Computed values

crystal & symmetry & method & cell volume per atom [Å^3/atom] \\
\hline
Ni2 Si3 Zr1 & I4/mmm & DFT (r2SCAN) & 13.9 \\